Simulation summary

With r2SCAN+U, we obtain for CaMnSi2O6 (C2/c) a shear modulus of 58 GPa and a Young's modulus of 147 GPa.
Calculations on GaRuHf (P-62m) with r2SCAN yield a shear modulus of 106 GPa and a Young's modulus of 268 GPa.
Calculations on Ru7Co (P-6m2) with r2SCAN yield a shear modulus of 175 GPa and a Young's modulus of 442 GPa.
With r2SCAN, we obtain for Ga2Fe3Mn3 (Pmmm) a shear modulus of 64 GPa and a Young's modulus of 163 GPa.